Simulation summary

amorphous Al36Si34Y30 oxynitride with 11% N by r2SCAN+rVV10 (remark: a learned potential made the glass; this method failed its lab check; its conductivities tend to be low) → Allen-Feldman thermal conductivity at 300 K 0.862 W/(m K), thermal diffusivity at 300 K 0.402 mm²/s
amorphous Al56Hf44 oxynitride with 50% N by r2SCAN+rVV10 (remark: a learned potential made the glass; this method failed its lab check; its conductivities tend to be low) → Allen-Feldman thermal conductivity at 300 K 0.795 W/(m K), thermal diffusivity at 300 K 0.337 mm²/s
amorphous Si50Ba25P25 oxide by r2SCAN+rVV10 (remark: a learned potential made the glass; this method failed its lab check; its conductivities tend to be low) → Allen-Feldman thermal conductivity at 300 K 0.503 W/(m K), thermal diffusivity at 300 K 0.286 mm²/s
Bi<sub>29.1</sub>Pb<sub>13.7</sub>O<sub>57.3</sub> glass by r2SCAN+rVV10 (remark: a learned potential made the glass; the cells have voids; this method failed its lab check; its conductivities tend to be low) → Allen-Feldman thermal conductivity at 300 K 0.370 W/(m K), thermal diffusivity at 300 K 0.211 mm²/s
amorphous In92Si8 oxide by r2SCAN+rVV10 (remark: a learned potential made the glass; this method failed its lab check; its conductivities tend to be low) → Allen-Feldman thermal conductivity at 300 K 0.735 W/(m K), thermal diffusivity at 300 K 0.302 mm²/s
Si<sub>16.6</sub>Al<sub>12.1</sub>La<sub>11.7</sub>O<sub>40.5</sub>N<sub>19</sub> glass by r2SCAN+rVV10 (remark: a learned potential made the glass; this method failed its lab check; its conductivities tend to be low) → Allen-Feldman thermal conductivity at 300 K 0.797 W/(m K), thermal diffusivity at 300 K 0.391 mm²/s
boron-nitrogen glass (54 at.% B and 46 at.% N, 2.716 g/cm3) by r2SCAN+rVV10 (remark: a learned potential made the glass; this method failed its lab check; its conductivities tend to be low) → Allen-Feldman thermal conductivity at 300 K 1.88 W/(m K), thermal diffusivity at 300 K 0.813 mm²/s
SiC<sub>0.724</sub> glass (2.481 g/cm3) by r2SCAN+rVV10 (remark: a learned potential made the glass; this method failed its lab check; its conductivities tend to be low) → Allen-Feldman thermal conductivity at 300 K 1.00 W/(m K), thermal diffusivity at 300 K 0.529 mm²/s
Si<sub>20.8</sub>Zr<sub>8</sub>Mg<sub>7.6</sub>O<sub>60.4</sub>N<sub>3.2</sub> glass by r2SCAN+rVV10 (remark: a learned potential made the glass; this method failed its lab check; its conductivities tend to be low) → Allen-Feldman thermal conductivity at 300 K 0.883 W/(m K), thermal diffusivity at 300 K 0.415 mm²/s
germanium-arsenic-selenium-sulfur glass (8 at.% Ge, 28 at.% As, 59 at.% Se and 5 at.% S) by r2SCAN+rVV10 (remark: a learned potential made the glass; this method failed its lab check; its conductivities tend to be low) → Allen-Feldman thermal conductivity at 300 K 0.146 W/(m K), thermal diffusivity at 300 K 0.109 mm²/s
Hf<sub>32</sub>Si<sub>5.7</sub>O<sub>36.1</sub>N<sub>26.2</sub> glass by r2SCAN+rVV10 (remark: a learned potential made the glass; this method failed its lab check; its conductivities tend to be low) → Allen-Feldman thermal conductivity at 300 K 0.750 W/(m K), thermal diffusivity at 300 K 0.315 mm²/s
Hf<sub>12.3</sub>Al<sub>10.9</sub>Si<sub>9.1</sub>Zr<sub>2.8</sub>O<sub>64.9</sub> glass by r2SCAN+rVV10 (remark: a learned potential made the glass; this method failed its lab check; its conductivities tend to be low) → Allen-Feldman thermal conductivity at 300 K 0.765 W/(m K), thermal diffusivity at 300 K 0.338 mm²/s
germanium-tellurium-sulfur glass (24 at.% Ge, 44 at.% Te and 32 at.% S) by r2SCAN+rVV10 (remark: a learned potential made the glass; the alloy has partly unmixed; this method failed its lab check; its conductivities tend to be low) → Allen-Feldman thermal conductivity at 300 K 0.133 W/(m K), thermal diffusivity at 300 K 0.109 mm²/s
amorphous Al76Ba12Sr12 oxynitride with 31% N by r2SCAN+rVV10 (remark: a learned potential made the glass; this method failed its lab check; its conductivities tend to be low) → Allen-Feldman thermal conductivity at 300 K 0.877 W/(m K), thermal diffusivity at 300 K 0.417 mm²/s
Si<sub>23.8</sub>P<sub>5.4</sub>Ca<sub>4.8</sub>O<sub>66</sub> glass by r2SCAN+rVV10 (remark: a learned potential made the glass; the cells have voids; this method failed its lab check; its conductivities tend to be low) → Allen-Feldman thermal conductivity at 300 K 0.824 W/(m K), thermal diffusivity at 300 K 0.464 mm²/s
amorphous In35Zn25Ge21Sn19 oxide by r2SCAN+rVV10 (remark: a learned potential made the glass; this method failed its lab check; its conductivities tend to be low) → Allen-Feldman thermal conductivity at 300 K 0.730 W/(m K), thermal diffusivity at 300 K 0.293 mm²/s
amorphous In54Sn46 oxide by r2SCAN+rVV10 (remark: a learned potential made the glass; this method failed its lab check; its conductivities tend to be low) → Allen-Feldman thermal conductivity at 300 K 0.802 W/(m K), thermal diffusivity at 300 K 0.326 mm²/s
germanium-antimony-selenium glass (24 at.% Ge, 40 at.% Sb and 36 at.% Se) by r2SCAN+rVV10 (remark: a learned potential made the glass; this method failed its lab check; its conductivities tend to be low) → Allen-Feldman thermal conductivity at 300 K 0.156 W/(m K), thermal diffusivity at 300 K 0.116 mm²/s
gallium-germanium-selenium glass (19 at.% Ga, 28 at.% Ge and 53 at.% Se) by r2SCAN+rVV10 (remark: a learned potential made the glass; this method failed its lab check; its conductivities tend to be low) → Allen-Feldman thermal conductivity at 300 K 0.222 W/(m K), thermal diffusivity at 300 K 0.148 mm²/s
Si<sub>29</sub>Zr<sub>4.3</sub>O<sub>66.7</sub> glass by r2SCAN+rVV10 (remark: a learned potential made the glass; the cells have voids; this method failed its lab check; its conductivities tend to be low) → Allen-Feldman thermal conductivity at 300 K 0.834 W/(m K), thermal diffusivity at 300 K 0.494 mm²/s
C:H glass (9 at.% H, 3.464 g/cm3) by r2SCAN+rVV10 (remark: a learned potential made the glass; the glass is under strong stress; this method failed its lab check; its conductivities tend to be low) → Allen-Feldman thermal conductivity at 300 K 2.61 W/(m K), thermal diffusivity at 300 K 1.36 mm²/s
amorphous Al61Sr25Ti14 oxide by r2SCAN+rVV10 (remark: a learned potential made the glass; this method failed its lab check; its conductivities tend to be low) → Allen-Feldman thermal conductivity at 300 K 0.937 W/(m K), thermal diffusivity at 300 K 0.424 mm²/s
amorphous Si92O8 at 2.261 g/cm³ by r2SCAN+rVV10 (remark: a learned potential made the glass; this method failed its lab check; its conductivities tend to be low) → Allen-Feldman thermal conductivity at 300 K 0.751 W/(m K), thermal diffusivity at 300 K 0.455 mm²/s